PBE0-D3(BJ) predicts that the gas-phase reaction Rh(CO)3(NO) → Rh(CO)3 + NO has a Rh-N distance to the leaving ligand in the reactant of 1.781 Å, a total Wiberg-Mayer bond order to the leaving ligand of 1.11, a relaxed force constant of the bond that breaks of 443 N/m, a Bader charge on the leaving ligand in the reactant of -0.26 e and an electronic dissociation energy to unrelaxed fragments of 254 kJ/mol.